First-principles data

PBE0-D3(BJ)/SMD//B3LYP-D4 run on aqueous Si-N scission with the HF/H₃O⁺ pair as the etchant (Si(OH)₃-NHBH₂ cluster for SiBN), 3 more waters included explicitly, 1 mol dm⁻³ etchant with its components already associated, proceeds associatively (remark: this method missed its lab check; in ωB97M-V/SMD it lies below a neighboring minimum, so is no barrier from that side) finished: ΔG‡ for H transfer via TS3 measured from the separated reactants at 25 °C = 55.5 kJ mol⁻¹, relative Gibbs energy of TS4 (Si-N bond breaking, 25 °C, separated reactants set to zero) = 25.6 kJ mol⁻¹